First-principles data

| Formula | Space group | Method | a-axis plasma frequency [eV] | Intraband plasma frequency for b-axis polarisation [eV] | c-axis plasma energy ħω_p [eV] | Intraband plasma frequency maximised over crystal directions [eV] |
|---|---|---|---|---|---|---|
| orthorhombic YBeGe<sub>2</sub> | Cmcm | r²SCAN+rVV10 | 5.28 | 2.30 | 8.17 | 8.17 |
| SnTe3 | P4/mmm | r²SCAN+rVV10 | 7.91 | 7.91 | 8.12 | 8.12 |
| cubic CdTe<sub>3</sub> | Im-3m | r²SCAN+rVV10 | 7.90 | 7.90 | 7.90 | 7.90 |
| rhombohedral PbBi<sub>3</sub> | R-3m | r²SCAN+rVV10 | 10.05 | 10.05 | 10.14 | 10.14 |
| trigonal Ge<sub>3</sub>SbTe<sub>2</sub> | P-3m1 | r²SCAN+rVV10 | 6.64 | 6.64 | 6.20 | 6.64 |
| orthorhombic Sc<sub>3</sub>Zr<sub>2</sub> | Cmcm | r²SCAN+rVV10 | 1.89 | 2.25 | 3.23 | 3.23 |
| orthorhombic ordered SnSb<sub>0.5</sub>As<sub>1.5</sub> | Imm2 | r²SCAN+rVV10 | 8.29 | 8.43 | 2.63 | 8.43 |
| tetragonal KTiAs | P4/nmm | r²SCAN+rVV10 | 1.08 | 1.08 | 0.29 | 1.08 |